Calculated properties

SrBi4Te7 [P-3m1] / optB86b-vdW / density: 7.15 g/cm³ / energy above competing phases: 20 meV/atom
terbium erbium germanide Tb$_2$Er$_3$Ge$_4$ [P2$_1$/c] / r2SCAN / density: 8.70 g/cm³ / energy above competing phases: -8 meV/atom / states at Fermi level: 0.41 per eV per atom
ordered Ge$_{0.75}$Si$_{0.25}$Te [R3m] / r2SCAN+rVV10 / density: 5.88 g/cm³ / energy above competing phases: 106 meV/atom / cohesive energy: 3.34 eV/atom
Nb-Au compound Nb$_{26}$Au [Im$\bar{3}$m], spin-unpolarized / r2SCAN / density: 8.95 g/cm³ / cohesive energy: 6.34 eV/atom / states at Fermi level: 1.203 per eV per atom